Computed values

fourth transition state in the aqueous cleavage of the Si-N bond of Si(NH2)2(OH)-NH2 (a cluster model of silicon nitride) by H3PO4 with H3O⁺, 3 further explicit waters, etchant at 1 mol/L, its parts already together, associative path; at this point: H transfer; ωB97M-V/SMD//B3LYP-D4; Si-N Wiberg bond order (bond to the leaving group) 0.46; intrinsic atomic orbital charge on the central Si 1.76 e; intrinsic atomic orbital charge on the leaving N -0.76 e
tetragonal MoSi2 (space group I4/mmm), missing molybdenum atom; r2SCAN (remark: this method missed its lab check on diffusion in compounds; uses lower magnetic states in which it wasn't relaxed; may not be converged with the cell's size); effective formation energy (stoichiometric crystal at 300 °C) 2.39 eV
cubic GaAs, arsenic-site nitrogen complexed with a gallium-on-arsenic antisite, charge -1, spin 1/2, about C1 symmetry, nucleus: N with 4 Ga at 2.03 to 2.07 Å, part of the defect, 3.96 Å from the atom with the most spin; HSE06; isotropic ¹⁴N hyperfine coupling a -1.11 MHz; axial ¹⁴N hyperfine coupling b (A∥ = a + 2b) -0.15 MHz; quadrupole coupling eQVzz/h of ¹⁴N -0.58 MHz; field-gradient asymmetry η 0.34; net spin on the atom (in its Voronoi cell) -0.002 electrons; net p spin on the atom (in its PAW sphere) -0.001 electrons
aqueous oxidation of the Si-Ge bond of SiH2-Ge on an edge of a ten-atom cage cut from silicon and capped with H, as on a (100) face, with Si elsewhere (a cluster model of SiGe) by HO2⁻, 3 further explicit waters, etchant at 1 mol/L, multistep oxidation; ωB97M-V/SMD//B3LYP-D4 (remark: this method missed its lab check); Gibbs energy of the reactant complex relative to the separated reactants (25 °C) 17.4 kJ/mol; Gibbs energy of the first transition state relative to the separated reactants (Si-O forms, 25 °C) 33.8 kJ/mol; Gibbs energy of the intermediate relative to the separated reactants (adduct, 25 °C) 5.0 kJ/mol; Gibbs energy of the second transition state relative to the separated reactants (Ge-O forms, Si-Ge breaks and O-O breaks, 25 °C) 45.8 kJ/mol; Gibbs energy of the product complex relative to the separated reactants (25 °C) -382.8 kJ/mol
ZnS(110) (B3 structure) with a partially dissociated H2S layer (1:1 with surface Zn, one-third present as SH + H), gain peak (mostly the S-H stretch of weakly hydrogen-bonded SH bonded to three Zn) in the infrared difference spectrum (after less before, reacting groups only, field normal to the surface, 20 cm-1 line width) of the step S-H* + HfCl4 → S-HfCl3* + HCl, 1.2 nm² cell; r2SCAN+rVV10 (remark: the product may have lower forms); harmonic wavenumber 2359 cm-1
monoclinic ZrO2, zirconium-site silicon complexed with oxygen-site fluorine, charge +1, at a 3-fold site of O, C1 symmetry; RPBE at r2SCAN's lattice; mean distance from Si to 3 O neighbours (for the defect's Si) 1.758 Å; mean distance from F to 2 Zr neighbours (for the defect's F) 2.216 Å
SiO2(101) (α-cristobalite, 4.9 single silanols/nm²), band of the torsion of OH bonded to Hf (the higher in wavenumber of 2 such; one mode per cell) at the reacting site before the step O-Hf(C5H5)(OH)2* + H2O → O-Hf(OH)3* + CpH (earlier: HfCp(NMe2)3 binds at O-H and loses NMe2 as HNMe2, then H2O replaces the grafted group's NMe2 with OH, releasing HNMe2 (twice)), 1.6 nm² cell; PBEsol (remark: not checked against measurements; less sure, as it couples to atoms that were held); infrared intensity (per cell, field normal to the surface) 30 km/mol
otherwise Cl-terminated Si(001)-2×1, band of the symmetric Si-Cl stretch of Cl bonded to Si (mixed with the Si-Si stretch of SiH bonded to two Cl and Si; one mode per cell) at the reacting site after the step SiHCl3(g) → SiHCl2* + Cl* (at the two atoms of one dimer (bare Si and bare Si)), 2.4 nm² cell; PBEsol (remark: not checked against measurements; the product may have lower forms; rough, from few k-points); infrared intensity (per cell, summed over both in-plane directions) 23 km/mol
hexagonal Ru (space group P63/mmc), Mo_Ru + C_i defect complex, 96-site supercell, 2.06 Å apart, sharing 4 host neighbours, C beside 5 Ru; r2SCAN; shortest C-Ru distance 1.97 Å
zinc-blende InP, phosphorus-site germanium, charge 0, spin 1/2, about C1 symmetry, nucleus: P with 4 In at 2.55 to 2.58 Å, 4.13 Å from the atom with the most spin; PBEsol on HSE06 geometries (remark: sensitive to the k-mesh); net spin on the atom (in its Voronoi cell) 0.038 electrons
amorphous InZnO_x (In/Zn = 2/1), O atom (bonded to 3 In and 1 Zn; 3.31 Å from the defect) at an O vacancy holding one H (charge -1; as H on metal; the missing O was bonded to 4 In; nearest metals In at 1.7 Å, In at 2.4 Å, In at 2.5 Å, In at 2.5 Å and Zn at 2.8 Å); r2SCAN (remark: not checked against measurements; a learned potential made the glass; it may ionize in a larger cell; metals trap two of the electrons, and in HSE06 such forms are almost never as stable as charge +1; includes a lasting rearrangement of the glass; without the cell's charged background, about 0.2 eV higher per unit of positive charge; with the core hole its sign may differ); initial-state O 1s binding-energy shift (relative to its element's mean in the defect-free film) 0.17 eV; initial-state O 1s binding-energy shift (relative to the same atom without the defect) 0.05 eV
Si2N2O (space group Cmc21), Co on Si's site, charge -2, spin 3/2, about C1 symmetry, nucleus: N with 2 Si at 1.64 to 1.65 Å and 1 Co at 1.95 Å, 1.95 Å from the atom with the most spin; HSE06; net p spin on the atom (in its PAW sphere) 0.023 electrons
gas-phase dissociative ionization e⁻ + AcOtBu → CH3C(O)OC(CH3)2⁺ + CH3 + 2 e⁻, parent molecule: tert-butyl acetate; CCSD(T)//ωB97X-D3(BJ); thermochemical threshold energy at 0 K 10.08 eV
amorphous 5:1:3 indium-gallium-zinc oxide, In atom (bonded to 6 O at 2.12 to 2.42 Å), defect-free, quenched sample 6; r2SCAN with semicore states (remark: such values missed their lab check, which had only other elements; a learned potential made the glass); quadrupole coupling C_Q of ¹¹⁵In -167 MHz
zinc-blende SiC, carbon-site boron complexed with carbon-site boron, 3C polytype, charge -1, spin 1/2, about C2v symmetry, nucleus: Si with 2 C at 1.88 Å and 2 B at 1.96 to 1.97 Å, 1.96 Å from the atom with the most spin; PBEsol on HSE06 geometries (remark: the isotropic part lacks core polarization); isotropic ²⁹Si hyperfine coupling a 6.36 MHz; axial ²⁹Si hyperfine coupling b (A∥ = a + 2b) -21.2 MHz
amorphous In-Ga oxide (In:Ga = 2:1), In atom (bonded to 6 O; 3.35 Å from the defect) at interstitial H (charge -1; as H on metal; nearest metals In at 1.9 Å, In at 2.0 Å, In at 2.3 Å, Ga at 3.2 Å and In at 3.3 Å); LAK on r2SCAN geometries (remark: such values missed their lab check, which had only other elements; a learned potential made the glass; usually not the lowest form at this charge); quadrupole coupling C_Q of ¹¹⁵In -215 MHz
amorphous 2:3:1 indium-gallium-zinc oxide, O atom (bonded to 2 In and 1 Ga at 1.87 to 2.15 Å), defect-free, quenched sample 6; LAK on r2SCAN geometries (remark: such values missed their lab check; a learned potential made the glass); quadrupole coupling C_Q of ¹⁷O 6.43 MHz
initially bare Al(110), then modified (added O: 4.4 per nm²), recoil ejection of O from the surface, kick along the outward normal to the O atom, which has 2 O-Al bonds to the surface and is outermost, 0.90 nm² cell at 0 K, one trajectory after a recoil of 10.63 eV; r2SCAN molecular dynamics; gain in potential energy (at 4.87 fs) 1.49 eV; gain in potential energy (at 10.43 fs) 4.29 eV; gain in potential energy (at 16.18 fs) 6.24 eV; gain in potential energy (at 25.02 fs) 7.37 eV; gain in potential energy (at 35.67 fs) 8.06 eV; gain in potential energy (at 48.05 fs) 8.51 eV
isolated HfO2(111) slab of 5 cation planes constructed from the rhombohedral R3 phase, indexed on a 5.1 × 5.1 × 5.1 Å cell, with 1 HF taken up on each face per 44 Å² cell, faces named by its polarization as cut; r2SCAN+rVV10 (remark: not checked against measurements; the film left that phase as it relaxed, and what it became depends on the search; sensitive to the arrangement of H); vacuum level at the polarization's positive face minus that at its negative face 0.00 eV
ordered Hf0.5Zr0.5O2 (space group Pc), hafnium-site scandium complexed with zirconium-site aluminum, polar orthorhombic phase, Hf and Zr in alternate (001) planes, charge -1, spin 1/2, about C1 symmetry, nucleus: O with 2 Zr at 2.01 to 2.26 Å and 1 Hf at 2.13 Å, 2.63 Å from the atom with the most spin; HSE06 (remark: this charge is never the stable one); net p spin on the atom (in its PAW sphere) 0.052 electrons
wurtzite GaN, nitrogen self-interstitial complexed with the nitrogen self-interstitial, charge +1, C1 symmetry, local vibrational mode: the 2nd highest of 7, shared by the defect's N and N; r2SCAN; isotope shift of the harmonic wavenumber (¹⁵N in place of ¹⁴N at both of the defect's N) -32.3 cm-1; isotope shift of the harmonic wavenumber (¹⁵N in place of ¹⁴N at an N 1.40 Å from the defect's N) -7.0 cm-1
amorphous 1:1:4 indium-gallium-zinc oxide, Ga atom (bonded to 4 O; 3.76 Å from the defect) at an O vacancy holding one H (charge -1; as H on metal; the missing O was bonded to 1 Ga and 2 Zn; nearest metals Zn at 1.4 Å, Ga at 1.8 Å, Zn at 2.0 Å, Zn at 3.4 Å and In at 3.6 Å); HSE06 on r2SCAN geometries (remark: such values missed their lab check; a learned potential made the glass; it may ionize in a larger cell; metals trap two of the electrons, and in HSE06 such forms are almost never as stable as charge +1); quadrupole coupling C_Q of ⁷¹Ga 13.3 MHz
zinc-blende Si0.5Ge0.5 (space group F-43m), manganese at an interstitial site, an ordered alloy, charge 0, spin 3/2, about C3v symmetry, nucleus: Ge with 4 Si at 2.40 to 2.48 Å and 1 Mn at 2.77 Å, 2.77 Å from the atom with the most spin, mean of 3 alike; HSE06 (remark: the ground state is unsure); net spin on the atom (in its Voronoi cell) -0.016 electrons; net s spin on the atom (in its PAW sphere) 0.002 electrons; net d spin on the atom (in its PAW sphere) -0.001 electrons
borosilicate glass with four B to 15 Si (modelled as Si30B8O72), reaction B-O + H2 → B-H + H-O of one molecule with one B-O bond, at one 1.36 Å bond picked as typical, with the attacked B bonded to 3 O, and the leaving O to 1 B and 1 Si at an angle of 149° to the bond; PBE0-D3(BJ) on r2SCAN+rVV10 geometries (remark: the same calculation in r2SCAN+rVV10 missed its lab check on reaction energies; the glass is a bond-switching model); reaction energy (from the free gas and the empty glass, negative if favourable) 0.94 eV
amorphous 1:2:1 indium-gallium-zinc oxide, O atom (neighbours Ga at 1.85 Å (which has 4 O), Ga at 1.94 Å (5 O), In at 2.20 Å (6 O)), defect-free, quenched sample 6, 1 eV broadening, energy scale calibrated to ZnO's measured peak; r2SCAN with half a core hole (remark: such values missed their lab check; a learned potential made the glass); onset of the O K-edge absorption (where the cross-section reaches 0.25 Mb) 531.84 eV; centroid of the O K-edge absorption (over 528 to 548 eV) 539.03 eV; peak energy of the O K-edge absorption (1st of 3 peaks) 534.4 eV; peak energy of the O K-edge absorption (2nd of 3 peaks) 538.2 eV; peak energy of the O K-edge absorption (3rd of 3 peaks) 541.1 eV
vitreous MgSiO3, one N2 molecule, at one cell's lowest site, centred 2.6 Å from the nearest atom of the undisturbed glass, closest contact N to Mg 2.19 Å; r2SCAN+rVV10 (remark: not checked against measurements; a learned potential made the glass; bonds of the glass change); solution energy (from the free gas, negative if bound) 0.25 eV; zero-point correction to the solution energy 0.07 eV
diamond-cubic Ge (space group Fd-3m), In on Ge's site next to interstitial F, at the measured lattice, charge 0; r2SCAN; Bader charge of Ge (mean over 3 atoms 4.3 Å from the defect's centre) 0.01 e; Bader charge of Ge (mean over 2 atoms 4.4 Å from the defect's centre) -0.01 e; Bader charge of Ge (one atom 6.0 Å from the defect's centre) -0.01 e
β-Si3N4 (space group P63/m), vanadium (V, which isn't a vacancy) on Si's site, charge 0, spin 1/2, about Cs symmetry, nucleus: V with 4 N at 1.84 to 1.87 Å, part of the defect and with the most spin; DD-PBE0 on HSE06 geometries (remark: transition-metal guests' couplings missed their lab check; the orbital term is left out, and may be large); axial ⁵¹V hyperfine coupling b (A∥ = a + 2b) 98.9 MHz
hydroxylated hexagonal La2O3(0001), with 10.0 OH per nm², band of the bend of OH bonded to three La (the 3rd highest in wavenumber of 4 such; 2 modes per cell) at the reacting site before the step O-H* + HfCl4 → O-HfCl3* + HCl, 1.2 nm² cell; r2SCAN+rVV10 (remark: not checked against measurements; one of several forms of this termination); infrared intensity (per cell, field normal to the surface) 9.7 km/mol
substitutional Nb at the Ni site 1.4 Å below the Al-terminated NiAl(100) surface; rev-vdW-DF2 (remark: this method missed its lab check on pure metals; the clean slab may be magnetic; metastable, as a structure with a displaced host atom lies lower); substitution energy (Nb taken from solid Nb, Ni returned to ferromagnetic solid Ni) 1.55 eV
rutile TiO2 (space group P42/mnm), Cr on Ti's site, net spin 1 μB at charge +1 and 2 μB at charge 0; DD-r2SCAN (remark: depends on the cell's size); mass-weighted displacement ΔQ between the charge states (+1/0) 3.30 amu^½ Å; largest displacement of an atom between the charge states (+1/0) 0.14 Å
N in place of O at the head-to-tail 90° domain wall on (101) in tetragonal PbTiO3, charge -1, defect at (0.5, 0.5, 0) of the non-polar parent's cell, one defect per 89 Å² of wall; PBEsol on r2SCAN+rVV10 geometries (remark: not checked against measurements; the periodic cell distorts the wall's potential step; uncorrected for its images' field, which can attract the wall); binding energy to the wall (positive if they attract) 0.006 eV; size of its energy difference between the two domains 0.048 eV